First-principles data

| Compound | Space group | System | Method | Remark | Result |
|---|---|---|---|---|---|
| NaAlS2 | I-42d | on the lattice of AgAlS2 | DFT (r2SCAN) | - | min. optical phonon freq. at Γ (imag. as negative) 69.24 cm-1; average high-frequency dielectric constant 3.722; polarization-averaged long-wavelength refractive index 1.929; extraordinary minus ordinary refractive index 0.060 |
| RhPtAl2 | Fm-3m, No. 225 | - | DFT (PBEsol) | without LO-TO splitting | highest phonon wavenumber at q = 0 (without LO–TO splitting) 316 cm-1 |
| Rb3KI8 | Cm | - | rev-vdW-DF2 | - | theoretical band gap 1.18 eV |
| Sc4Mn5RuSn2 | C2/m, No. 12 | - | HISS | - | magnetization M 1.54 μB/atom |
| BeCdZn2Se4 | R3m | - | r²SCAN+D3(BJ)-ATM+SOC | - | theoretical band gap 1.51 eV |
| TaVAl | Imma, No. 74 | - | DFT (PBEsol) | - | theoretical band gap 0.00 eV |
| Sn2F3Br | Cmcm | - | HSE06+BSE | - | refractive index n at 589 nm with electron-hole interaction 2.383 |
| MoAu4 | R-3m, No. 166 | - | BEEF-vdW | - | theoretical band gap 0.00 eV |
| La3P2Se | C2/m, No. 12 | - | DFT (r2SCAN) | - | lattice parameter along the a axis 7.433 Å; unit cell dimension b 12.93 Å; lattice constant c 4.287 Å; mass density 5.501 g/cm^3; mean nearest-neighbour distance 2.996 Å; average bond length from P to its 6 closest atoms 3.014 Å |
| MgPt6Zn | Fm-3m, No. 225 | - | SG4 | without LO-TO splitting | highest phonon wavenumber at q = 0 (without LO–TO splitting) 300 cm-1 |
| rutile-type MgH2 | - | at 3 GPa | HSEsol | - | theoretical minimum direct band gap 5.805 eV |
| Pt2NiCuAl2 | R3m, No. 160 | - | DFT (r2SCAN) | without LO-TO splitting | highest phonon wavenumber at q = 0 (without LO–TO splitting) 328 cm-1 |
| MnFe2Co3 | P4/mmm, No. 123 | -1.2% biaxial strain in the (110) plane | HISS | - | electronic density of states near the Fermi level (within about 0.2 eV) 0.185 states/eV per atom; spin polarisation near the Fermi level 3.11 %; maximum local spin moment 3.821 μB; ΔE vs. the undeformed cell 3.373 meV per atom; mean biaxial stress (tension positive) -4.225 GPa |
| RuPdZnGa | Pmmm, No. 47 | - | DFT (PBEsol) | - | electronic density of states near the Fermi level (within about 0.2 eV) 0.387 states/eV per atom; average Fermi velocity 5.035 10⁵ m/s; arithmetic mean of the Voigt and Reuss shear moduli 84.88 GPa; aggregate Young's modulus Y (VRH) 222.7 GPa; intraband plasma frequency ω_p (isotropic average) 5.060 eV; direction-averaged resistivity scaling figure of merit (ρ_0λ) 12.45 10⁻¹⁶ Ω m² |
| IrCu2Ga | P4/mmm, No. 123 | - | hybrid DFT (HSE06) | - | C13 134.6 GPa; C33 252.6 GPa; C44 101.7 GPa; Poisson's ratio (Hill) 0.313; polycrystalline longitudinal elastic wave velocity v_l 4.850 km s⁻¹; transverse elastic wave velocity in the polycrystal 2.530 km s⁻¹ |
| KSnAlF6 | P1, No. 1 | - | SG4 | doubtful: it includes the strain energy of another functional's geometry | heat of formation -2.90 eV atom⁻¹ |